Calculated properties

We ran DFT-r2SCAN on Ni<sub>2</sub>HfS<sub>4</sub> (space group I4<sub>1</sub>/a, tetragonal) and found that its E<sub>f</sub> is -1.0 eV atom⁻¹.